DFT results

Calculations on the Cd–F complex (Cd$_\text{Ga}$–F$_\text{i}$) in hexagonal gallium nitride (lowest-energy configuration for each charge state) with HSE06 (remark: the pair may not be bound; not checked against measurements) yield a relaxation volume for q = -2, E$_{F}$ at the VBM of 17.1 Å³, a ΔV$_{rel}$ (q = -2, E$_{F}$ = E$_{C}$) of 4.9 Å³, a biaxial strain coefficient of the formation energy ((001) plane, tensile strain positive) in charge state -2, Fermi energy at the valence-band maximum of -294 meV/%, a lowest slope of formation energy vs. tensile strain among defect orientations, uniaxial stress along [100], charge -2, Fermi level at the valence band maximum of -107 meV/% and a max ∂E$_{form}$/∂ε for [100] uniaxial stress, tension positive, maximum taken over orientations, charge state q = -2, ε$_{F}$ = VBM of -96 meV/%.
With DD-r2SCAN, we obtain for the La–N complex (La$_\text{Zr}$–N$_\text{O}$) in zircon-type ZrSiO$_{4}$ (lowest-energy configuration for each charge state) (remark: the pair may not be bound; not checked against measurements) a relaxation volume for q = -2, E$_{F}$ at the VBM of 21.3 Å³, a ΔV$_{rel}$ (q = -2, E$_{F}$ = E$_{C}$) of 12.7 Å³, a biaxial strain coefficient of the formation energy ((001) plane, tensile strain positive) in charge state -2, Fermi energy at the valence-band maximum of -377 meV/%, a lowest slope of formation energy vs. tensile strain among defect orientations, uniaxial stress along [100], charge -2, Fermi level at the valence band maximum of -182 meV/% and a max ∂E$_{form}$/∂ε for [100] uniaxial stress, tension positive, maximum taken over orientations, charge state q = -2, ε$_{F}$ = VBM of -177 meV/%.
With HSE06, we obtain for the Y–Y complex (Y$_\text{Zr}$–Y$_\text{Zr}$) in monoclinic zirconia (lowest-energy configuration for each charge state) (remark: the pair may not be bound; not checked against measurements) a relaxation volume for q = -2, E$_{F}$ at the VBM of 13.4 Å³, a ΔV$_{rel}$ (q = -2, E$_{F}$ = E$_{C}$) of 14.6 Å³, a biaxial strain coefficient of the formation energy ((001) plane, tensile strain positive) in charge state -2, Fermi energy at the valence-band maximum of -303 meV/% and a ∂E$_{form}$/∂ε for [100] uniaxial loading with free lateral relaxation, tensile strain positive, charge -2, Fermi energy at the VBM of -143 meV/%.
Calculations on P bound to the Ti vacancy in titanium monosilicide (TiSi) in Pnma (P with 2 Si and 6 Ti neighbors, one Si having left its site to become an antisite on the Ti sublattice) with r2SCAN (remark: rough, from a coarse k-mesh) yield a V$_{rel}$ of 0.7 Å³.
With r2SCAN, we obtain for the S–vacancy complex (S$_\text{Ge}$–V$_\text{Ge}$) in diamond-cubic germanium (lowest-energy configuration for each charge state) a relaxation volume for q = +1, E$_{F}$ at the VBM of -14.4 Å³, a ΔV$_{rel}$ (q = +1, E$_{F}$ = E$_{C}$) of -7.0 Å³, a (dE_f/dε_∥)_min over orientations, (001) biaxial strain, tension positive, q = +1, E$_{F}$ = E$_{VBM}$ of 60 meV/%, a maximum dE_f/dε over defect orientations for biaxial tensile strain in the (001) plane, q = +1, E$_{F}$ at the VBM of 132 meV/%, a lowest slope of formation energy vs. tensile strain among defect orientations, uniaxial stress along [110], charge +1, Fermi level at the valence band maximum of -21 meV/% and a max ∂E$_{form}$/∂ε for [110] uniaxial stress, tension positive, maximum taken over orientations, charge state q = +1, ε$_{F}$ = VBM of 151 meV/%.
With DD-r2SCAN, we obtain for the Ga–vacancy complex (Ga$_\text{Si}$–V$_\text{C}$) in 4H-silicon carbide in P6$_{3}$mc (lowest-energy configuration for each charge state) (remark: not checked against measurements) a relaxation volume for q = -1, E$_{F}$ at the VBM of 1.6 Å³, a ΔV$_{rel}$ (q = -1, E$_{F}$ = E$_{C}$) of 1.1 Å³, a biaxial strain coefficient of the formation energy ((001) plane, tensile strain positive) in charge state -1, Fermi energy at the valence-band maximum of 22 meV/%, a lowest slope of formation energy vs. tensile strain among defect orientations, uniaxial stress along [100], charge -1, Fermi level at the valence band maximum of -61 meV/% and a max ∂E$_{form}$/∂ε for [100] uniaxial stress, tension positive, maximum taken over orientations, charge state q = -1, ε$_{F}$ = VBM of 83 meV/%.
With DD-r2SCAN, we obtain for the F–Mg complex (F$_\text{O}$–Mg$_\text{Al}$) in theta-alumina (lowest-energy configuration for each charge state) (remark: not checked against measurements) a defect relaxation volume for q = 0 of 5.3 Å³, a slope of the defect formation energy versus biaxial strain in the (001) plane (tensile positive) for charge state 0 of -127 meV/% and a formation energy change per unit tensile strain under [100] uniaxial stress, defect charge 0 of -25 meV/%.
With DD-r2SCAN, we obtain for Al on Ti's site next to Y on Ti's site in anatase TiO2 in I41/amd (in its lowest form at each charge) (remark: not checked against measurements) a defect relaxation volume for q = 0 of 14.8 Å³, a slope of the defect formation energy versus biaxial strain in the (001) plane (tensile positive) for charge state 0 of -10 meV/%, a minimum ∂E$_{form}$/∂ε over orientations, uniaxial tension along [100] with lateral relaxation, charge state 0 of -47 meV/% and a rate of change of the formation energy with uniaxial-stress tensile strain along [100], q = 0, highest value over orientations of 39 meV/%.
With PBEsol, we obtain for the Be–vacancy complex (Be$_\text{Mg}$–V$_\text{Mg}$) in rocksalt magnesium oxide (most stable configuration on the diffusion path) (remark: a rival form or path lies close; not checked against measurements) a relaxation volume for q = -2, E$_{F}$ at the VBM of 1.3 Å³ and a ΔV$_{rel}$ (q = -2, E$_{F}$ = E$_{C}$) of -18.2 Å³.
With DD-r2SCAN, we obtain for the Sn–vacancy complex (Sn$_\text{C}$–V$_\text{C}$) in carbon (C) in Fd$\bar{3}$m (lowest-energy configuration for each charge state) a defect relaxation volume for q = 0 of 10.3 Å³, a slope of the defect formation energy versus biaxial strain in the (001) plane (tensile positive) for charge state 0 of -541 meV/%, a minimum ∂E$_{form}$/∂ε over orientations, uniaxial tension along [110] with lateral relaxation, charge state 0 of -411 meV/% and a rate of change of the formation energy with uniaxial-stress tensile strain along [110], q = 0, highest value over orientations of -124 meV/%.
Calculations on the B–P complex (B$_\text{Si}$–P$_\text{Si}$) in disilicon dinitride oxide (Si$_{2}$N$_{2}$O) in Cmc2$_{1}$ (lowest-energy configuration for each charge state) with DD-r2SCAN (remark: not checked against measurements) yield a relaxation volume for q = +1, E$_{F}$ at the VBM of -16.8 Å³ and a ΔV$_{rel}$ (q = +1, E$_{F}$ = E$_{C}$) of -6.7 Å³.
Calculations on Pd replacing In (Pd$_\text{In}$) in cubic indium phosphide in F$\bar{4}$3m (lowest-energy configuration for each charge state) with r2SCAN (remark: the spin is unsure) yield a defect relaxation volume for q = 0 of -12.5 Å³, a slope of the defect formation energy versus biaxial strain in the (001) plane (tensile positive) for charge state 0 of 48 meV/% and a formation energy change per unit tensile strain under [110] uniaxial stress, defect charge 0 of 24 meV/%.
With DD-r2SCAN, we obtain for the Zr–Zr complex (Zr$_\text{Y}$–Zr$_\text{Y}$) in bixbyite yttrium oxide (lowest-energy configuration for each charge state) (remark: not checked against measurements) a relaxation volume for q = -1, E$_{F}$ at the VBM of -5.5 Å³ and a ΔV$_{rel}$ (q = -1, E$_{F}$ = E$_{C}$) of -10.2 Å³.
With r2SCAN, we obtain for O bound to the Al vacancy in vanadium aluminum carbide (V$_{2}$AlC) in P6$_{3}$/mmc (oxygen with 2 Al and 2 V in its coordination shell) (remark: rough, from a coarse k-mesh) a V$_{rel}$ of 0.8 Å³.
Calculations on the Al–Hf complex (Al$_\text{La}$–Hf$_\text{La}$) in hexagonal lanthanum oxide (lowest-energy configuration for each charge state) with r2SCAN (remark: not checked against measurements) yield a relaxation volume for q = +1, E$_{F}$ at the VBM of -10.2 Å³, a ΔV$_{rel}$ (q = +1, E$_{F}$ = E$_{C}$) of -9.9 Å³, a biaxial strain coefficient of the formation energy ((001) plane, tensile strain positive) in charge state +1, Fermi energy at the valence-band maximum of 417 meV/%, a lowest slope of formation energy vs. tensile strain among defect orientations, uniaxial stress along [100], charge +1, Fermi level at the valence band maximum of 69 meV/% and a max ∂E$_{form}$/∂ε for [100] uniaxial stress, tension positive, maximum taken over orientations, charge state q = +1, ε$_{F}$ = VBM of 87 meV/%.
Calculations on Ni replacing Si (Ni$_\text{Si}$) in zincblende SiGe (chemically ordered alloy, most stable configuration at every charge state) with DD-r2SCAN (remark: the spin is unsure; not checked against measurements) yield a relaxation volume for q = -1, E$_{F}$ at the VBM of -4.7 Å³, a ΔV$_{rel}$ (q = -1, E$_{F}$ = E$_{C}$) of -2.0 Å³, a (dE_f/dε_∥)_min over orientations, (001) biaxial strain, tension positive, q = -1, E$_{F}$ = E$_{VBM}$ of -78 meV/%, a maximum dE_f/dε over defect orientations for biaxial tensile strain in the (001) plane, q = -1, E$_{F}$ at the VBM of 88 meV/%, a lowest slope of formation energy vs. tensile strain among defect orientations, uniaxial stress along [110], charge -1, Fermi level at the valence band maximum of -75 meV/% and a max ∂E$_{form}$/∂ε for [110] uniaxial stress, tension positive, maximum taken over orientations, charge state q = -1, ε$_{F}$ = VBM of 42 meV/%.
With r2SCAN, we obtain for the In–vacancy complex (In$_\text{Zn}$–V$_\text{Zn}$) in B4 zinc oxide (lowest-energy configuration for each charge state) (remark: not checked against measurements) a relaxation volume for q = -1, E$_{F}$ at the VBM of 3.1 Å³, a ΔV$_{rel}$ (q = -1, E$_{F}$ = E$_{C}$) of 1.5 Å³, a biaxial strain coefficient of the formation energy ((001) plane, tensile strain positive) in charge state -1, Fermi energy at the valence-band maximum of -130 meV/% and a ∂E$_{form}$/∂ε for [100] uniaxial loading with free lateral relaxation, tensile strain positive, charge -1, Fermi energy at the VBM of -34 meV/%.
Calculations on interstitial O next to a vacancy of V in Al3V in I4/mmm (D022 structure) with r2SCAN yield a ΔV$_{rel}$, 256-site supercell of 2.1 Å³, a minimum interatomic distance between the defect atom and Al of 1.97 Å and a distance from the O defect atom to the center of the vacant site of 1.51 Å.
With r2SCAN, we obtain for B in an interstitial position (B$_\text{i}$) in tungsten (W) in Pm$\bar{3}$n (ground-state configuration, B adjacent to 7 W) (remark: rough, from a coarse k-mesh) a V$_{rel}$ of 8.4 Å³.
With HSE06, we obtain for Mg replacing B (Mg$_\text{B}$) in cubic boron nitride (lowest-energy configuration for each charge state) (remark: not checked against measurements) a relaxation volume for q = -1, E$_{F}$ at the VBM of 10.1 Å³, a ΔV$_{rel}$ (q = -1, E$_{F}$ = E$_{C}$) of 9.6 Å³, a biaxial strain coefficient of the formation energy ((001) plane, tensile strain positive) in charge state -1, Fermi energy at the valence-band maximum of -399 meV/% and a ∂E$_{form}$/∂ε for [110] uniaxial loading with free lateral relaxation, tensile strain positive, charge -1, Fermi energy at the VBM of -201 meV/%.
Calculations on the Sc–Li complex (Sc$_\text{Hf}$–Li$_\text{i}$) in monoclinic hafnium oxide in P2$_{1}$/c (lowest-energy configuration for each charge state) with HSEsol (remark: not checked against measurements) yield a defect relaxation volume for q = 0 of 2.6 Å³, a slope of the defect formation energy versus biaxial strain in the (001) plane (tensile positive) for charge state 0 of -26 meV/% and a formation energy change per unit tensile strain under [100] uniaxial stress, defect charge 0 of -40 meV/%.
With DD-r2SCAN, we obtain for Al on Sc's site next to F on O's site in cubic Sc2O3 in Ia-3 (in its lowest form at each charge) (remark: not checked against measurements) a relaxation volume for q = -1, E$_{F}$ at the VBM of -3.0 Å³, a ΔV$_{rel}$ (q = -1, E$_{F}$ = E$_{C}$) of -4.3 Å³, a (dE_f/dε_∥)_min over orientations, (001) biaxial strain, tension positive, q = -1, E$_{F}$ = E$_{VBM}$ of 20 meV/%, a maximum dE_f/dε over defect orientations for biaxial tensile strain in the (001) plane, q = -1, E$_{F}$ at the VBM of 56 meV/%, a lowest slope of formation energy vs. tensile strain among defect orientations, uniaxial stress along [110], charge -1, Fermi level at the valence band maximum of -11 meV/% and a max ∂E$_{form}$/∂ε for [110] uniaxial stress, tension positive, maximum taken over orientations, charge state q = -1, ε$_{F}$ = VBM of 49 meV/%.
With DD-r2SCAN, we obtain for Ti on Zn's site in zinc-blende ZnSe in F-43m (in its lowest form at each charge) (remark: not checked against measurements) a relaxation volume for q = +1, E$_{F}$ at the VBM of 9.7 Å³, a ΔV$_{rel}$ (q = +1, E$_{F}$ = E$_{C}$) of 20.9 Å³, a (dE_f/dε_∥)_min over orientations, (001) biaxial strain, tension positive, q = +1, E$_{F}$ = E$_{VBM}$ of -40 meV/%, a maximum dE_f/dε over defect orientations for biaxial tensile strain in the (001) plane, q = +1, E$_{F}$ at the VBM of -20 meV/%, a lowest slope of formation energy vs. tensile strain among defect orientations, uniaxial stress along [110], charge +1, Fermi level at the valence band maximum of -20 meV/% and a max ∂E$_{form}$/∂ε for [110] uniaxial stress, tension positive, maximum taken over orientations, charge state q = +1, ε$_{F}$ = VBM of -10 meV/%.
With HSE06, we obtain for the Ga–Ni complex (Ga$_\text{Si}$–Ni$_\text{i}$) in diamond cubic silicon in Fd$\bar{3}$m (lowest-energy configuration for each charge state) a defect relaxation volume for q = 0 of 10.4 Å³, a (dE_f/dε_∥)_min over orientations, (001) biaxial strain, tension positive, q = 0 of -92 meV/%, a largest (most positive or least negative) strain derivative of the formation energy among defect orientations, (001) biaxial tension, q = 0 of -58 meV/%, a minimum ∂E$_{form}$/∂ε over orientations, uniaxial tension along [110] with lateral relaxation, charge state 0 of -51 meV/% and a rate of change of the formation energy with uniaxial-stress tensile strain along [110], q = 0, highest value over orientations of -4 meV/%.
With r2SCAN, we obtain for Br in an interstitial position (Br$_\text{i}$) in zincblende gallium phosphide in F$\bar{4}$3m (most stable configuration on the diffusion path) (remark: not checked against measurements) a relaxation volume for q = +1, E$_{F}$ at the VBM of 28.9 Å³ and a ΔV$_{rel}$ (q = +1, E$_{F}$ = E$_{C}$) of 25.9 Å³.
Calculations on the As–Cu complex (As$_\text{Ga}$–Cu$_\text{Ga}$) in zincblende gallium arsenide (lowest-energy configuration for each charge state) with HSE06 yield a relaxation volume for q = -1, E$_{F}$ at the VBM of 2.0 Å³, a ΔV$_{rel}$ (q = -1, E$_{F}$ = E$_{C}$) of -16.8 Å³, a biaxial strain coefficient of the formation energy ((001) plane, tensile strain positive) in charge state -1, Fermi energy at the valence-band maximum of -10 meV/%, a lowest slope of formation energy vs. tensile strain among defect orientations, uniaxial stress along [110], charge -1, Fermi level at the valence band maximum of -14 meV/% and a max ∂E$_{form}$/∂ε for [110] uniaxial stress, tension positive, maximum taken over orientations, charge state q = -1, ε$_{F}$ = VBM of 4 meV/%.
Calculations on Ti replacing Zn (Ti$_\text{Zn}$) in cubic zinc sulfide (lowest-energy configuration for each charge state) with HSE06 (remark: not checked against measurements) yield a relaxation volume for q = +1, E$_{F}$ at the VBM of 8.3 Å³, a ΔV$_{rel}$ (q = +1, E$_{F}$ = E$_{C}$) of 18.4 Å³, a (dE_f/dε_∥)_min over orientations, (001) biaxial strain, tension positive, q = +1, E$_{F}$ = E$_{VBM}$ of -38 meV/%, a maximum dE_f/dε over defect orientations for biaxial tensile strain in the (001) plane, q = +1, E$_{F}$ at the VBM of -19 meV/%, a lowest slope of formation energy vs. tensile strain among defect orientations, uniaxial stress along [110], charge +1, Fermi level at the valence band maximum of -19 meV/% and a max ∂E$_{form}$/∂ε for [110] uniaxial stress, tension positive, maximum taken over orientations, charge state q = +1, ε$_{F}$ = VBM of -10 meV/%.
Calculations on Ar bound to the Hf vacancy in hafnium nitride (HfN) in Fm$\bar{3}$m (argon with 6 N and 12 Hf in its coordination shell) with r2SCAN (remark: rough, from a coarse k-mesh) yield a V$_{rel}$ of 8.4 Å³.
Calculations on S trapped at a vacancy of Si in Ni3Si in Pm-3m (S next to 12 Ni) with r2SCAN (remark: rough, from a coarse k-mesh) yield a V$_{rel}$ of 1.6 Å³.
Calculations on He in an interstitial position (He$_\text{i}$) in TiAlN$_{2}$ in I4$_{1}$/amd (lowest-energy site, He coordinated by 2 Ti, 4 N and 2 Al) with r2SCAN (remark: rough, from a coarse k-mesh) yield a V$_{rel}$ of 6.0 Å³.
With r2SCAN, we obtain for the Y–vacancy complex (Y$_\text{Al}$–V$_\text{N}$) in wurtzite aluminum nitride (lowest-energy configuration for each charge state) (remark: not checked against measurements) a defect relaxation volume for q = 0 of 9.9 Å³, a slope of the defect formation energy versus biaxial strain in the (001) plane (tensile positive) for charge state 0 of -188 meV/%, a minimum ∂E$_{form}$/∂ε over orientations, uniaxial tension along [100] with lateral relaxation, charge state 0 of -90 meV/% and a rate of change of the formation energy with uniaxial-stress tensile strain along [100], q = 0, highest value over orientations of -21 meV/%.
Calculations on the Cl–vacancy complex (Cl$_\text{O}$–V$_\text{O}$) in cuprous oxide (Cu$_{2}$O) in Pn$\bar{3}$m (lowest-energy configuration for each charge state) with HSEsol (remark: not checked against measurements) yield a relaxation volume for q = -1, E$_{F}$ at the VBM of -11.9 Å³, a ΔV$_{rel}$ (q = -1, E$_{F}$ = E$_{C}$) of -15.5 Å³, a (dE_f/dε_∥)_min over orientations, (001) biaxial strain, tension positive, q = -1, E$_{F}$ = E$_{VBM}$ of 11 meV/%, a maximum dE_f/dε over defect orientations for biaxial tensile strain in the (001) plane, q = -1, E$_{F}$ at the VBM of 51 meV/%, a lowest slope of formation energy vs. tensile strain among defect orientations, uniaxial stress along [110], charge -1, Fermi level at the valence band maximum of -45 meV/% and a max ∂E$_{form}$/∂ε for [110] uniaxial stress, tension positive, maximum taken over orientations, charge state q = -1, ε$_{F}$ = VBM of 77 meV/%.